Calculated properties

Ru on Si's site in 3C-SiC (F-43m) (net spin 1 μB at charge +1 and 0 μB at charge 0) was studied in DD-r2SCAN (remark: such values missed their lab check), where its relaxation energy (charge +1, from the geometry of charge 0) equals 0.23 eV, its Huang Rhys factor (charge +1, from the geometry of charge 0) equals 2.7, its effective phonon energy (charge +1, along the +1/0 configuration coordinate) equals 73 meV, its relaxation energy (charge 0, from the geometry of charge +1) equals 0.23 eV, its Huang Rhys factor (charge 0, from the geometry of charge +1) equals 2.7 and its effective phonon energy (charge 0, along the +1/0 configuration coordinate) equals 75 meV.
Within r2SCAN+rVV10, polar orthorhombic (Pca21) Hf0.5Zr0.5O2 with Gd on 12.5% of the cation sites and F on 6.25% of the anion sites (stress-free, one quasi-random Hf14Zr14Gd4O60F4 cell, uniform polarization reversal through the tetragonal structure) (remark: not checked against measurements; the tetragonal structure is distorted) is found to have a switching barrier of 57.0 meV per formula unit, an energy of the reversed state relative to the start, with the dopants left in place of 15.6 meV per formula unit and a spontaneous polarization (half the charge switched along c) of 47.0 μC/cm².
A nearest-neighbor Be_Ga–Fe_Ga pair in α-gallium mononitride (charge 0, spin 3, about C1 symmetry, nucleus: Ga with 4 N at 1.95 Å, 3.17 Å from the atom with the most spin) was studied in r2SCAN on HSE06 geometries (remark: a state with opposed spins is lower; not HSE06's ground state), where its quadrupole coupling eQVzz/h of ⁶⁹Ga equals 3.38 MHz and its net spin on the atom (in its Voronoi cell) equals 0.010 electrons.
Within r2SCAN with a full core hole, an O atom (neighbours Zn at 2.00 Å (which has 4 O), In at 2.12 Å (5 O), In at 2.20 Å (4 O), Zn at 2.27 Å (5 O); 2.88 Å from the defect) at an O vacancy (charge 0; the missing O was bonded to 3 In and 1 Zn; nearest metals Zn at 1.9 Å, In at 1.9 Å, In at 2.1 Å, In at 2.3 Å and Ga at 3.3 Å) in non-crystalline In–Ga–Zn oxide with [In]:[Ga]:[Zn] = 2:1:3 (smeared by 1 eV, energy axis anchored to the peak position measured for ZnO) (remark: such values missed their lab check; a learned potential made the glass) is found to have a peak energy of the O K-edge absorption (5th of 5 peaks) of 546.1 eV.
Within ωB97M-V/SMD//B3LYP-D4, the INT2 structure on the aqueous-phase pathway for Ga–N scission of GaCl₂(H₂O)-NHGa(OH)₂(H₂O) (a molecular model of GaN) by the HF₂⁻ anion (3 further explicit waters, etchant at 1 mol/L, a path on which the metal first binds the new group; at this point: with the bond whole and a new group other than water on the metal) is found to have a Ga-N Wiberg bond order (bond to the leaving group) of 0.49, an intrinsic atomic orbital charge on the central Ga of 1.07 e and an intrinsic atomic orbital charge on the leaving N of -0.94 e.
an additional lanthanum atom in the amorphous Cu₅₀Ta₅₀ matrix (largest-void insertion with ionic relaxation, mean of the per-site values) was studied in PBEsol on r2SCAN geometries (remark: not checked against measurements; a learned potential made the glass; other atoms move most in some hops), where its solution energy at the easiest hop's saddle (against bulk La) equals 3.01 eV.
Within PBEsol, silicon interfacial diffusion at the coincidence-lattice interface of W(110) against N-terminated TiN(111) (14:13 surface unit cells, twist angle 0.8°, in-plane strain in TiN of 0.8% and -2.2%) (remark: the same calculation in r2SCAN missed its lab check; an idealized interface) is found to have a migration barrier of the pair of substitutional Si and a vacancy on W sites (along [-111]) of 2.87 eV and a migration barrier of the pair of substitutional Si and a vacancy on W sites (along [1-12]) of 2.87 eV.
A Ga atom (neighbours O at 1.85, 1.85, 1.86 and 1.92 Å; nearest metal Ga at 3.00 Å; 2.15 Å from the defect) at an O vacancy with one H 2.3 Å away (charge 0; as H on metal; the missing O was bonded to 3 Ga; the metals nearest to the vacant site are Ga at 1.8 Å, Ga at 2.0 Å, Ga at 2.2 Å, Ga at 3.1 Å and Zn at 3.4 Å) in amorphous Ga-Zn oxide (Ga:Zn = 5:1) was studied in HSE06 on r2SCAN geometries (remark: not checked against measurements; a learned potential made the glass; this method's Ga and In couplings were 30 to 70% too small in two measured radicals; the isotropic part lacks core polarization; this form is never the stable one in HSE06), where its isotropic ⁶⁹Ga hyperfine coupling equals 31.4 MHz, its principal ⁶⁹Ga hyperfine value (smallest in size) equals 20.1 MHz, its principal ⁶⁹Ga hyperfine value (middle in size) equals 23.6 MHz and its principal ⁶⁹Ga hyperfine value (largest in size) equals 50.6 MHz.
an isolated W adatom on Ta(110) under 1.5% biaxial tensile strain was studied in transition-state theory on PBEsol with r2SCAN+rVV10's prefactor (remark: not checked against measurements), where its rate per path of hopping in the easiest direction (25 °C) equals 0.0072 s⁻¹, its rate per path of hopping in the easiest direction (100 °C) equals 5.9 s⁻¹, its rate per path of hopping in the easiest direction (250 °C) equals 12000 s⁻¹ and its rate per path of hopping in the easiest direction (400 °C) equals 860000 s⁻¹.
Within rev-vdW-DF2, the reaction Ru(C6H6)(chd)* → Ru(C6H6)* + chd* on Ru(10-15) precovered with 5.9 NH per nm² (1.69 nm² cell, chd: 1,3-cyclohexadiene) (remark: this method missed its lab check on clean surfaces' barriers; the barrier may be far too high, as the path may not begin at the reactant's lowest pose; the layer rearranges into a higher form than its reference, and a lower one may exist; the search may have missed a lower arrangement of the layer; DFT didn't follow the whole path) is found to have an energy of the transition state relative to the gas-phase reactant of -1.10 eV.
A free-standing 1.25 nm diameter [0001] nanowire of Re (P63/mmc) (37 atoms per repeat, 300 K, current along the wire) was studied in PBEsol on rescaled r2SCAN geometries (remark: not checked against measurements), where its ballistic conductance equals 12.1 G₀, its ballistic conductance per cross-sectional area equals 0.775 ×10¹⁵ S/m², its ratio to the bulk's ballistic conductance per area equals 0.505 and its ratio to the bulk's conductivity (at the same constant relaxation time) equals 0.280.
Within rev-vdW-DF2, N(CH₃)₃* on Al-terminated NiAl(100) is found to have a zero-point energy change on adsorption of 0.07 eV, a net Bader charge on the adsorbate of -0.17 e, a work function change on adsorption (one adsorbate per 1.0 nm²) of -1.07 eV and a highest harmonic wavenumber of the adsorbate of 3011 cm-1.
One Ar atom in amorphous phase of SnO₂ was studied in r2SCAN+rVV10 (remark: not checked against measurements; a learned potential made the glass), where its solution energy at the lowest site (from the free gas, negative if bound, median over 5 cells) equals 1.86 eV and its solution energy at the lowest site with zero-point energy (from the free gas, negative if bound, median over 5 cells) equals 1.89 eV.
Within LDA on r2SCAN+rVV10 geometries, a tetragonal P4mm PbZr₀.₅Ti₀.₅O₃(001) ferroelectric capacitor with Al(001) electrodes under short-circuit boundary conditions (16 cation planes thick, ending in (Zr,Ti)O2 below and PbO above, ordered alloy, fcc Al strained to fit the film, abrupt single-domain model, polarized away from the top interface) (remark: not checked against measurements) is found to have an out-of-plane electric field in the film (negative if it opposes the polarization) of -1.7 MV/cm.
Within HSE06 on r2SCAN geometries, an O atom (bonded to 2 In and 1 Ga; 3.41 Å from the defect) at an O vacancy with one H 3.3 Å away (charge -1; as H on metal; the missing O was bonded to 1 In and 2 Ga; the metals nearest to the vacant site are In at 1.5 Å, Ga at 1.7 Å, Ga at 2.7 Å, Ga at 3.5 Å and In at 3.7 Å) in amorphous In-Ga oxide (In:Ga = 1:1) (remark: such values missed their lab check; a learned potential made the glass; metals trap two of the electrons, and in HSE06 such forms are almost never as stable as charge +1) is found to have a quadrupole coupling C_Q of ¹⁷O of 5.67 MHz.
Within LC-ωPBE-D3(BJ)/SMD//B3LYP-D4, HF/H₃O⁺-mediated aqueous Si-O bond scission in Si(OH)₃-OSi(CH₃)₃, modelling a silylated oxide or a low-k film (3 more waters included explicitly, 1 mol dm⁻³ etchant with its components already associated, proceeds associatively) (remark: this method missed its lab check) is found to have a Gibbs energy of the reactant complex relative to the separated reactants (25 °C) of 18.7 kJ/mol, a Gibbs energy of the first transition state relative to the separated reactants (Si-F forms and 3 H transfers, 25 °C) of 67.8 kJ/mol, a Gibbs energy of the first intermediate relative to the separated reactants (adduct, 25 °C) of 29.2 kJ/mol, a Gibbs energy of the second transition state relative to the separated reactants (H transfer, 25 °C) of 42.4 kJ/mol, a Gibbs energy of the second intermediate relative to the separated reactants (adduct, 25 °C) of 34.0 kJ/mol and a Gibbs energy of the third transition state relative to the separated reactants (H transfer, 25 °C) of 39.9 kJ/mol.
A Feᵢ center in YAG (yttrium aluminium garnet) (Ia3̄d) was studied in r2SCAN with HSE06 band edges (remark: a lower state may be missing; less sure for a partly filled d or f shell; an unsure finite-size correction; the host's gap may be too narrow), where its transition level above valence band (+3/+2) equals 2.16 eV and its transition level below conduction band (+3/+2) equals 4.09 eV.
The reaction Si-O + CH3OH → Si-OCH3 + H-O of one molecule with one Si-O bond in a-SiO₂ with OH:Si = 1:6 (Si₃₆O₇₅H₆ cell) (single typical site: bond length 1.62 Å, Si under attack with 4 O neighbors, departing O with 2 Si neighbors and a bond angle of 128°) was studied in r2SCAN on r2SCAN+rVV10 geometries (remark: not checked against measurements; the glass is a bond-switching model), where its energy of the molecule beside the bond before it reacts (relative to the free gas and the empty glass) equals 0.22 eV.
H_i close to the Si(001)–Al₂O₃ boundary (0.2 Å into the amorphous Al2O3 from interface 1, the upper (001) face of Si against Al2O3, bonded to 1 O at charge +1, bonded to 1 Si at charge -1) was studied in r²SCAN (remark: one site in one model; includes a wider rearrangement of the stack; its rebonding leaves an atom further out short of a bond; not converged with the cell's size; its depth differs with its charge; the same calculation in HSE06 missed its lab check), where its effective correlation energy U (charge 0) equals -0.13 eV.
Within LAK on r2SCAN geometries, an O atom (bonded to 1 In and 3 Ga; 3.54 Å from the defect) at interstitial H (charge +1; as a hydroxyl; nearest metals Ga at 2.5 Å, In at 2.9 Å, In at 2.9 Å, Ga at 3.0 Å and Ga at 3.2 Å) in amorphous In-Ga-O with In:Ga = 1:2 (remark: such values missed their lab check; a learned potential made the glass; the structure isn't a minimum in HSE06) is found to have a quadrupole coupling C_Q of ¹⁷O of 3.24 MHz.
Within r2SCAN+rVV10, the reaction Ga(CH3)2* + H* → GaCH3* + CH4(g) (elimination from an adsorbed fragment; the group's CH3 leaves with the other site's H) at two bonded surface atoms (In-H and N-Ga(CH3)2) on otherwise adsorbate-free InN(101̄0) surface (1.61 nm² supercell) (remark: not checked against measurements; a carrier lies partly on the slab's underside; the surface rearranged as it relaxed) is found to have an activation barrier of 1.79 eV and a reverse barrier (from the adsorbed products) of 1.64 eV.
Within rev-vdW-DF2, the step SiCH₃* + H* → CH₄* + Si* on the (110) facet of W (remark: not checked against measurements) is found to have a reaction energy (each species adsorbed separately) of 0.86 eV.
the Si-site vacancy at the Si/W-terminated (103) facet of WSi₂ (C11b) (ideal truncation of the bulk crystal) was studied in PBEsol + transition-state theory with r2SCAN vibrations (remark: the same calculation in r2SCAN missed its lab check on pure metals' adatoms; this ideal face wouldn't be stable in equilibrium), where its log10 of the defect's own diffusion coefficient in cm²/s at 300 °C (across [010]) equals -14.4.
Within HSE06//r2SCAN+rVV10, the removal of one surface atom as SiI(g) on silicon (100) surface, initially bare with p(2×2) buckled dimers, with 1.7 × 10¹⁴ I atoms/cm² adsorbed (1.18 nm² supercell) (remark: not checked against measurements; an upper bound) is found to have a removal energy (at the easiest site found, with any ligands taken from the surface) of 5.75 eV.